| compound | symmetry | system | functional | result |
|---|---|---|---|---|
| PbZrBa<sub>2</sub>O<sub>6</sub> | P4/mmm | - | DFT-PBEsol | volumetric mass density 7.359 g/cc; average distance from each atom to its closest neighbor 2.271 angstrom; a 4.233 angstrom; lattice constant c 8.424 angstrom; avg. NN distance at the Pb site (6 neighbors) 2.129 angstrom |
| Ti2Sb | P63/mmc | - | DFT-r2SCAN | volumetric mass density 6.648 g/cc; average distance from each atom to its closest neighbor 2.755 angstrom; a 4.752 angstrom; lattice constant c 5.555 angstrom; avg. NN distance at the Sb site (11 neighbors) 2.931 angstrom |
| Pt<sub>2</sub>Co<sub>4</sub>Fe<sub>2</sub>Mn | P3m1 | - | DFT-PBEsol | volumetric mass density 12.12 g/cc; average distance from each atom to its closest neighbor 2.469 angstrom; a 2.617 angstrom; lattice constant c 18.30 angstrom; avg. NN distance at the Pt site (12 neighbors) 2.638 angstrom |
| InLu<sub>3</sub>N<sub>2</sub> | P6<sub>3</sub>/mmc | - | DFT-r2SCAN | volumetric mass density 10.66 g/cc; average distance from each atom to its closest neighbor 2.486 angstrom; a 3.401 angstrom; lattice constant c 20.77 angstrom; average first-shell bond length around the Lu site 2.367 angstrom |
| InRuMn<sub>2</sub> | F-43m | - | DFT-PBEsol | volumetric mass density 9.417 g/cc; average distance from each atom to its closest neighbor 2.652 angstrom; a 6.125 angstrom; avg. NN distance at the Ru site (8 neighbors) 2.652 angstrom |
| Zr3ScS4 | Pm-3m | - | DFT-PBEsol | volumetric mass density 5.412 g/cc; average distance from each atom to its closest neighbor 2.578 angstrom; a 5.157 angstrom; avg. NN distance at the Zr site (6 neighbors) 2.578 angstrom |
| Mn2Co3Sn | Cmmm | - | DFT-PBEsol | volumetric mass density 9.097 g/cc; average distance from each atom to its closest neighbor 2.456 angstrom; a 4.060 angstrom; unit cell dimension b 12.14 angstrom; lattice constant c 3.001 angstrom; avg. NN distance at the Sn site (14 neighbors) 2.717 angstrom |
| SnSiO<sub>4</sub> | P312 | P312-ordered, unlike-pair fraction 88% | DFT-HSE06 | volumetric mass density 2.981 g/cc; average distance from each atom to its closest neighbor 1.675 angstrom; a 5.378 angstrom; lattice constant c 18.75 angstrom |
| Fe5Ga2Ge | I4/mmm | - | DFT-PBEsol | volumetric mass density 8.946 g/cc; average distance from each atom to its closest neighbor 2.456 angstrom; a 5.684 angstrom; lattice constant c 5.646 angstrom; avg. NN distance at the Ga site (8 neighbors) 2.456 angstrom |
| SnCaCs<sub>2</sub>O<sub>4</sub> | P2/m | - | DFT-r2SCAN | volumetric mass density 5.755 g/cc; average distance from each atom to its closest neighbor 2.380 angstrom; a 6.049 angstrom; unit cell dimension b 3.455 angstrom; lattice constant c 7.063 angstrom; lattice angle β of the conventional cell 107.2 ° |
| Al<sub>4</sub>Cr | I4/m | - | DFT-PBEsol | volumetric mass density 3.724 g/cc; average distance from each atom to its closest neighbor 2.619 angstrom; a 6.440 angstrom; lattice constant c 3.439 angstrom; avg. NN distance at the Cr site (12 neighbors) 2.714 angstrom |
| SnPt2S2Se4 | P3m1 | - | r²SCAN+D3(BJ) | volumetric mass density 7.516 g/cc; average distance from each atom to its closest neighbor 2.526 angstrom; a 3.700 angstrom; lattice constant c 16.57 angstrom; avg. NN distance at the Sn site (6 neighbors) 2.632 angstrom |